Calculated properties

SiMeCl3 adsorbed on fluorinated monoclinic HfO2(-111), with 18.3 F per nm², coverage 0.76 per nm², intact
functional: r2SCAN+rVV10
remark: the surface is metastable, as it has a lower form
shortest nonbonded Cl···Hf distance between adsorbate Cl and surface Hf: 3.66 angstrom
largest change in Si-Cl bond length on adsorption: 0.026 angstrom
largest change in Si-C bond length on adsorption: -0.005 angstrom
largest change in C-H bond length on adsorption: 0.001 angstrom